DFT-r2SCAN gives Al₄GeO₈ (space group No. 14) a computed volume deformation potential aV of the bandgap of -13.75 eV, a band gap pressure coefficient of 53.9 meV per GPa and a computed direct-gap volume deformation potential aV of -13.71 eV.
DFT-r2SCAN predicts that 4H-aluminum nitride has a computed volume deformation potential aV of the bandgap of -1.53 eV, a band gap pressure coefficient of 7.3 meV per GPa and a computed direct-gap volume deformation potential aV of -9.15 eV.